{"compound": "Al₄SiO₈", "space_group": "C2/m", "system": "neutral missing O atom (VO) (next to 4 Al), relative to the pure elements, supercell of 26 atoms", "method": "DFT-PBEsol", "remark": "doubtful: it includes the strain energy of another functional's geometry", "formation energy E_f [eV]": 6.75}
{"compound": "WSSe", "space_group": "P6̄m2", "system": "neutral missing Se atom (VSe), relative to the pure elements, supercell of 24 atoms", "method": "PBE+D3(BJ)", "formation energy E_f [eV]": 2.85}
{"compound": "Ge₂PbC₃", "space_group": "P3m1", "system": "neutral missing Ge atom (VGe) (site 1 of 2), relative to the pure elements, supercell of 24 atoms", "method": "MACE-MPA-0 (machine-learned potential)", "remark": "doubtful: it relaxed to a cell whose proportions differ from the given one's by over 8%", "formation energy E_f [eV]": 0.36}
{"compound": "Ta₆C₂N", "space_group": "P312", "system": "neutral missing C atom (VC) (site 2 of 2), relative to the pure elements, supercell of 27 atoms", "method": "PET-OMAD-S (machine-learned potential)", "formation energy E_f [eV]": 2.56}